Within DFT (r2SCAN), Pt9Ga2Sn (space group P-3m1, No. 164) (remark: doubtful: it includes the strain energy of another functional's geometry) is found to have an energy relative to the composition-weighted average of Pt3Ga and Pt3Sn in their Pm-3m forms of -0.924 meV per atom.